Crystal & Symmetry & Functional & Result & lab value \\
\hline
monoclinic KAlP2O7 & P21/c & r²SCAN+rVV10 & mass per unit volume 2.96 g cm⁻³; signed distance to the hull of all other phases (positive above) -45 meV atom⁻¹; cohesive energy 5.64 eV atom⁻¹ & density = 2.927 g/cm³ (monoclinic, calculated from X-ray cell) \\
Hg2GeS4 & I-4 & r2SCAN & mass per unit volume 5.95 g cm⁻³; signed distance to the hull of all other phases (positive above) 12 meV atom⁻¹; cohesive energy 2.67 eV atom⁻¹ & - \\
tetragonal AgBiF4 & I41/amd & r²SCAN+rVV10 & mass per unit volume 7.30 g cm⁻³; signed distance to the hull of all other phases (positive above) 31 meV atom⁻¹; cohesive energy 3.69 eV atom⁻¹ & - \\
tetragonal TiRuRhIn & P4/mmm & r2SCAN & mass per unit volume 9.87 g cm⁻³; signed distance to the hull of all other phases (positive above) 20 meV atom⁻¹; cohesive energy 5.36 eV atom⁻¹; electronic density of states at the Fermi level N(E_F) 0.19 per eV per atom & - \\
trigonal Ta2B3Se & P-3m1 & vdW-DF3-opt2 & mass per unit volume 10.92 g cm⁻³; signed distance to the hull of all other phases (positive above) 37 meV atom⁻¹; electronic density of states at the Fermi level N(E_F) 0.32 per eV per atom & - \\
cubic CaYCd2 & Fm-3m & r2SCAN & mass per unit volume 5.52 g cm⁻³; cohesive energy 2.47 eV atom⁻¹; electronic density of states at the Fermi level N(E_F) 0.601 per eV per atom & - \\
orthorhombic bismuth tungstate & Fmm2 & r²SCAN+D4 & mass per unit volume 9.37 g cm⁻³; signed distance to the hull of all other phases (positive above) 11 meV atom⁻¹ & Bi2WO6 (Pca21): density = 9.5 g/cm³ \\
hexagonal SrGaAsO & P63mc & r2SCAN & mass per unit volume 4.97 g cm⁻³; signed distance to the hull of all other phases (positive above) -87 meV atom⁻¹; cohesive energy 4.39 eV atom⁻¹ & - \\
LiYF4 & I41/a & r2SCAN & mass per unit volume 4.00 g cm⁻³; signed distance to the hull of all other phases (positive above) -10 meV atom⁻¹; cohesive energy 5.59 eV atom⁻¹ & density = 3.99 g/cm³ (scheelite, 300 K) \\
VMo2P & I-42m & r2SCAN & mass per unit volume 8.18 g cm⁻³; signed distance to the hull of all other phases (positive above) 20 meV atom⁻¹; cohesive energy 5.32 eV atom⁻¹; electronic density of states at the Fermi level N(E_F) 0.55 per eV per atom & - \\
monoclinic Cu2BeF6 & P21/c & r²SCAN+rVV10 & mass per unit volume 4.26 g cm⁻³; cohesive energy 4.28 eV atom⁻¹ & - \\
Ag3SBr3Cl & C2 & r²SCAN+rVV10 & mass per unit volume 5.35 g cm⁻³; signed distance to the hull of all other phases (positive above) 28 meV atom⁻¹; cohesive energy 2.67 eV atom⁻¹ & - \\